crystal & symmetry & system & functional & result \\
\hline
rutile tin dioxide & P42/mnm & Mn incorporated on the Sn sublattice (Mn(Sn)) & DD-RSH-CAM & distance from the Mn atom to its nearest neighbour, O (charge -1) 1.96 Å; displacement of the Mn atom from the lattice site (charge -1) 0.00 Å \\
rocksalt magnesium oxide & - & Mn interstitial defect (Mn(i)) & HSE06 & distance from the Mn atom to its nearest neighbour, O (charge +3) 1.85 Å; distance from the Mn atom to its nearest neighbour, O (charge +2) 1.82 Å; distance from the Mn atom to its nearest neighbour, O (charge +1) 1.83 Å; distance from the Mn atom to its nearest neighbour, O (charge 0) 1.83 Å \\